First-principles data

Calculations on an In atom (bonded to 5 O; to 6 O without the defect; 2.48 Å from the defect) at an O vacancy (charge 0; the missing O was bonded to 2 In, 1 Ga and 1 Zn; nearest metals Ga at 1.5 Å, Zn at 1.8 Å, In at 2.0 Å, In at 2.5 Å and Zn at 3.3 Å) in a-InGaZnO$_4$ obtained at a quenching rate of 3 K ps⁻¹ with r2SCAN (remark: such values missed their lab check, which had only other elements; a learned potential made the glass) yield a ¹¹⁵In NMR quadrupolar coupling parameter C_Q of -192 MHz and an EFG asymmetry parameter η of 0.34. Calculations on the etch step *WF4 + *F → WF5(g) (the W is an adatom, and takes F from the terrace) on W(110) with 8.0 F per nm² on its terrace (1.13 nm² cell) with r²SCAN+rVV10 (remark: not checked against measurements; a higher saddle may lie on the way) yield an activation barrier of 0.90 eV and an E$_a$,rev (from the adsorbed products) of 0.27 eV. Calculations on the reaction AlCpCl* → Al(Cp)* + Cl* on Al/Ni-terminated NiAl(110) with RPBE//rev-vdW-DF2 yield an E$_a$ from the adsorbed reactant of 0.10 eV. With r²SCAN+rVV10, we obtain for the etch step (*O)2SiF2 + SF4(g) → (*O)SiF3 + *OSF3 (SF4 breaking the Si-O back bond) on (0001) face of alpha-quartz SiO$_2$ bearing 9.7 geminal silanols per square nanometer (supercell cross-section 1.44 nm²) (remark: this method missed its lab check on barriers) an activation barrier relative to the adsorbed reactants of 2.21 eV, a transition-state energy relative to the separated reactants of 1.64 eV and a back-reaction barrier of 0.32 eV. Calculations on As on Hf's site in monoclinic HfO2 in P21/c (charge -1, no free-carrier scattering, 1e20 defects/cm³) with r²SCAN + T-matrix and Boltzmann transport (remark: this method missed its lab check on dopants that give free carriers; the host's anharmonic force constants fit less well than usual) yield a mean phonon-defect scattering rate τ⁻¹ at 1.5 THz from the mass perturbation V$_M$ alone of 0.37 ns⁻¹, a mean phonon-defect scattering rate τ⁻¹ at 2 THz from the mass perturbation V$_M$ alone of 1.2 ns⁻¹, a mean phonon-defect scattering rate τ⁻¹ at 3 THz from the mass perturbation V$_M$ alone of 7.9 ns⁻¹, a mean phonon-defect scattering rate τ⁻¹ at 4 THz from the mass perturbation V$_M$ alone of 30 ns⁻¹, a mean phonon-defect scattering rate τ⁻¹ at 6 THz from the mass perturbation V$_M$ alone of 44 ns⁻¹ and a mean phonon-defect scattering rate τ⁻¹ at 8 THz from the mass perturbation V$_M$ alone of 46 ns⁻¹. With r²SCAN+rVV10//rev-vdW-DF2, we obtain for atomic Cl adsorbed on Ni/Si-terminated NiSi(010) (axes b < a < c) (remark: the same calculation in rev-vdW-DF2 missed its lab check) an adsorption energy E$_{ads}$ (negative = bound) of -3.77 eV and a formation energy referenced to gas-phase HCl and H$_2$ of -1.50 eV. Calculations on B2 CuZn with rev-vdW-DF2 (remark: has imaginary modes) yield a d$_{min}$(Cu-Cu) of 2.947 angstrom, a shortest Cu-Zn interatomic distance of 2.552 angstrom and a d$_{min}$(Zn-Zn) of 2.947 angstrom. With RPBE//rev-vdW-DF2, we obtain for the reaction SiI3N(C(CH3)(NCH3))(CH3)* → Me-amd* + SiI3* on Si-terminated CoSi2(111) (Me-amd: N,N'-dimethylacetamidinate) (remark: not checked against measurements; a lower, chelated state may have been missed) a reaction energy with each species adsorbed separately of -1.08 eV. With r²SCAN+rVV10, we obtain for the reaction O-H* + HfCl4 → O-HfCl3* + HCl (first ligand exchange) on mixed OH- and H-terminated Si(100)-(2×1), one of each on every dimer, OH all on one side of the dimer row (periodic surface cell, 1.18 nm²) a d(H–Cl) at the TS (bond formed) of 1.39 angstrom, a d(Hf–O) at the TS (bond formed) of 2.05 angstrom, a d(O–H) at the TS (bond cleaved) of 1.50 angstrom, a d(Hf–Cl) at the TS (bond cleaved) of 2.74 angstrom and a ν$_i$(TS), lower bound of 274 cm-1. Calculations on a large monolayer island on the (110) surface of Mo in Im-3m (unreconstructed, Wulff shape at 0 K from the step along [1-11], the step along [001] and the step along [1-10]) with RPBE on rescaled PBEsol geometries (remark: the same calculation in r2SCAN+rVV10 missed its lab check) yield an island width ratio w$_{max}$/w$_{min}$ of 1.36, a total length of steps along [1$\bar{1}$1], normalized to the island perimeter of 75 %, a total length of steps along [001], normalized to the island perimeter of 15 % and a total length of steps along [1$\bar{1}$0], normalized to the island perimeter of 10 %. With r²SCAN ΔSCF on r²SCAN+rVV10 geometries, we obtain for a surface Sn atom (bonded to 6 O; 2.0 Å below the surface's top heavy atom; one of 12 alike) of hydroxylated rutile SnO2(110), with 4.7 terminal OH and 4.7 bridging OH per nm² (remark: its lab check passed, but had no case like this; its calibration, in a metal, may not carry over) a Sn 3d5/2 ionization potential (IP, relative to vacuum, aligned to one experimental line) of 492.19 eV. With HSE06, we obtain for an interstitial tantalum atom in anatase TiO$_2$ in I4$_1$/amd (remark: a lower state may be missing; spin-orbit coupling matters here, and is left out; less sure for a partly filled d or f shell; a charge may not be stable; the host's gap is unsure; this method missed its lab check) a (4+/3+) level relative to the valence band maximum of 3.64 eV and a (4+/3+) level's depth below the conduction band minimum of 0.04 eV. Calculations on the reaction Ni(iPr-amd)2* → Ni(iPr-amd)* + iPr-amd* on Ni-terminated δ-Ni2Si(100) (axes b < a < c) (iPr-amd: N,N'-diisopropylacetamidinate) with harmonic transition-state theory on RPBE//rev-vdW-DF2 (remark: DFT didn't follow the whole path; the reactant is unbound in this method, so this means little) yield a 200 °C forward rate constant, log10(k/s⁻¹) of 9.9, a 300 °C forward rate constant, log10(k/s⁻¹) of 10.5 and a 400 °C forward rate constant, log10(k/s⁻¹) of 11.0. Calculations on O at the asymmetric 52.2° grain boundary (3 -4 0)/(2 -11 10) (Σ75) in fcc Ir (lowest arrangement found, 5.41 solute atoms per nm²) with r²SCAN + Landauer transport (remark: this method missed its lab check on pure metals' clean boundaries; the solute changed the boundary's structure; a lower structure may exist) yield a change in specific resistance relative to the clean grain boundary of 0.129 fΩ m², an areal resistance of 0.716 fΩ m², an average probability that an electron coming from the (3 $\bar{4}$ 0) grain is reflected of 59.5 %, an average probability that an electron coming from the (2 $\bar{1}$1 10) grain is reflected of 58.9 % and a Landauer G/A of 0.8267 ×10¹⁵ S/m². With r²SCAN+rVV10//rev-vdW-DF2, we obtain for the reaction cyclo[C(CH2CH3)CH(O)CHCHCHCH]* → PhEt* + O* on Ru(10-11) (PhEt: ethylbenzene) (remark: the same calculation in rev-vdW-DF2 missed its lab check) an E$_a$ from the adsorbed reactant of 0.59 eV. With PBEsol ΔSCF on r²SCAN geometries, we obtain for substitutional nitrogen on the oxygen site complexed with an oxygen vacancy defect in rock-salt MgO (charge +1, atom: Mg with 4 O at 1.98 to 2.13 Å and 1 N at 2.03 Å, 2.0 Å from the defect) (remark: such values missed their lab check, which had only other elements; the frozen core may make Mg's shifts 10 to 20% too large) a binding-energy shift of the Mg 2p photoemission peak from its position in the defect-free material of -0.01 eV. With TASK on r²SCAN geometries, we obtain for oxygen-doped InAs (F-43m) with a dopant concentration of 5.6×10²⁰ atoms/cm³ (3.12% of the arsenic replaced) (periodically repeated neutral impurity, at the pure host's r2SCAN+rVV10 lattice constants, SOC not included) (remark: not checked against measurements) a computed band gap of the pristine host of 0.673 eV. Calculations on the gas-phase ion-pair process e⁻ + HfF$_2$(OH)$_2$ → HfF$_2$(OH)⁺ + OH⁻ + e⁻ with r²SCAN-D4//ωB97X-D3(BJ) (remark: not checked against measurements) yield a thermodynamic threshold (T = 0 K) of 11.45 eV. With PBEsol ΔSCF on r²SCAN+rVV10 geometries, we obtain for a surface Al atom (bonded to 4 O and F, and to O of the adsorbate; 1.9 Å below the adsorbate-free surface's top heavy atom) beside intact adsorbed N2O on a-Al$_2$O$_3$ (7.2 F/nm²) (adsorption density 0.90 nm⁻²) (remark: its lab check passed, but had no case like this; one small patch, and a learned potential made the glass; the surface is metastable, as it has a lower form) an Al 2p3/2 relative binding energy (substrate line set to zero) of 0.82 eV. Calculations on the reaction Pb(OH)$_3$(g) → Pb(OH)$_2$(g) + OH(g) with ωB97M-V//ωB97X-D3(BJ) (remark: not checked against measurements) yield a D_0 of 0.88 eV. Calculations on the reaction RuH2(PF3)4(g) + 18 AlH3(N(CH3)3)(g) → RuAl6(s) + 12 AlH2F(g) + 18 N(CH3)3(g) + 10 H2(g) + 4 PH3(g) with r²SCAN+rVV10//rev-vdW-DF2 (remark: this method missed its lab check, putting depositions too far uphill) yield a ΔE$_{el}$ for the reaction of 3.04 eV, a reaction free energy ΔG(T = 200 °C, p$_i$ = 1 bar for each gas) of -15.75 eV, a reaction free energy ΔG(T = 300 °C, p$_i$ = 1 bar for each gas) of -19.31 eV and a reaction free energy ΔG(T = 400 °C, p$_i$ = 1 bar for each gas) of -22.87 eV. Calculations on interstitial Ti in 4H-SiC in P63mc (in its lowest form at each charge) with DD-r²SCAN (remark: not checked against measurements) yield a (2+/1+) level relative to the valence band maximum of 1.99 eV, a pressure coefficient of ε(+2/+1) − E$_V$ of 0 meV/GPa and a pressure coefficient of the (+2/+1) transition level relative to the conduction band, as depth below the CBM of 3 meV/GPa. With B2GP-PLYP-D3(BJ)//ωB97X-D3(BJ), we obtain for the gas-phase dissociative ionization e⁻ + HfCp2Me2 → HfCpMe2 + Cp⁺ + 2 e⁻ (remark: not checked against measurements) a thermodynamic threshold (T = 0 K) of 12.87 eV. Calculations on an unsupported 0.59-nm-thick nanosheet with (101) faces, made of MoSi$_2$ in I4/mmm (atomic layers: 6, termination: Si on Mo (both surfaces), as-cut outer layer spacing: 0.99 Å, adsorbate: H (ordered, top surface), coverage: 7.4 atoms/nm²) with RPBE on rescaled r²SCAN geometries (remark: not checked against measurements) yield an adsorption energy per H atom relative to ½ H$_2$ (negative = bound, no ZPE) of -0.40 eV.